[GGA-PBEsol] CeCoSi3 (I4mm), plane: (0 0 1), along: 1 0 0: shear strength of the perfect crystal = 15.6 GPa, shear strain corresponding to the ideal shear strength = 25 %